Q: What does r²SCAN give for YNiZnSi2 (I-4m2)?
A: The field gradient Vzz (Zn) is -1.21 ×10²¹ V/m², the field gradient's asymmetry (Zn) is 0.00, the quadrupole coupling size (Zn) is 3.56 MHz, the highest NQR line (Zn) is 1.07 MHz, the field gradient Vzz (Si) is 1.40 ×10²¹ V/m² and the field gradient's asymmetry (Si) is 0.86.

Task: estimate the r2SCAN+rVV10 result for Cs2K2HgAs2 (R-3m).
Answer: mean Bader basin volume (Cs) 43.0 Å³, mean Bader basin volume (K) 26.7 Å³, mean Bader basin volume (Hg) 45.2 Å³ and mean Bader basin volume (As) 49.8 Å³

Q: What does r2SCAN + SOC give for Hf2Co21B6 (Fm-3m)?
A: The spin magnetisation is 1.10 T.

Task: estimate the r²SCAN result for CaMg2Pt (Pnma).
Answer: colour CIELAB (L*) 84, colour CIELAB (a*) 0.00, colour CIELAB (b*) 6 and colour CIELAB (C*) 6